Crystal	System	Method	∠(Cl–Zr–P)_max [°]
gaseous ZrCl4(PMe3)⁻	doublet, anion of: tetrachloro(trimethylphosphine)zirconium	ωB97X-D3(BJ)	172